DFT results

cubic TaIrCo4 [F-43m] was studied in PBEsol, where its average DOS within approximately ±0.2 eV of the Fermi level equals 1.646 states/eV per atom, its degree of spin polarisation around EF equals -57.19 %, its G_Hill equals 112.8 GPa, its polycrystalline Young's modulus (Hill) equals 294.4 GPa, its c11 equals 402.1 GPa and its c12 equals 178.0 GPa. monoclinic Al3Te2Se2 [C2/m] (+0.75% biaxial strain in the (100) plane) was studied in r2SCAN, where its average DOS within approximately ±0.2 eV of the Fermi level equals 0.217 states/eV per atom, its strain energy per atom equals 0.911 meV per atom and its average in-plane normal stress (+ tensile, − compressive) equals 0.799 GPa. monoclinic RhCo6 [C2/m] was studied in PBEsol, where its average DOS within approximately ±0.2 eV of the Fermi level equals 1.251 states/eV per atom, its degree of spin polarisation around EF equals -50.19 % and its largest local spin magnetic moment μ_spin equals 1.682 μ_B. tetragonal W6PtNi [P4/mmm] was studied in mTASK, where its average DOS within approximately ±0.2 eV of the Fermi level equals 0.669 states/eV per atom.